DFT-r2SCAN run on a regular Si-N bond near the interface of nitrided SiO2 on the polar faces of 4H-SiC, 0.3 Å into the amorphous SiO2 from interface 1, the Si face, (0001), of 4H-SiC against nitrided SiO2, total charge 0, reaction: Si-N + H2 → Si-H + H-N (remark: one path at one site in one model; more than one step, with one saddle converged; not checked against measurements) finished: barrier for the forward reaction = 1.89 eV, energy of the transition state relative to the final state = 1.14 eV
DFT-r2SCAN run on SiO2/Si(001), Si dangling bond (backed by three Si, a model of the Pb1 centre) near the interface, 0.6 Å into the Si from interface 2, total charge 0, reaction: Si-H → bare Si + H in a nearby bond (remark: one path at one site in one model; the same calculation in HSE06 missed its lab check) finished: barrier for the forward reaction = 2.53 eV, energy of the transition state relative to the final state = 0.65 eV, reaction energy, ΔE = 1.88 eV
HISS run on an O vacancy near the interface of amorphous SiO2 on amorphous InGaZnO4 (model 2), 2.3 Å into the amorphous InGaZnO4 from interface 1, total charge +2, reaction: H in the O vacancy + H on a nearby anion → the vacancy + H2 (remark: one path at one site in one model; an end point may not be fully relaxed; may include a change elsewhere in the stack; the path dips below its start; the reactants have a lower arrangement; no saddle lies above both ends; not checked against measurements) finished: barrier for the forward reaction = 1.40 eV